Simulation summary

- BaGe7N10 (space group Pc): hybrid DFT (HSE06) calculated Eg 3.85 eV
- ZrCd7Sb16 (space group C2): hybrid DFT (HSE06) calculated Eg 0.00 eV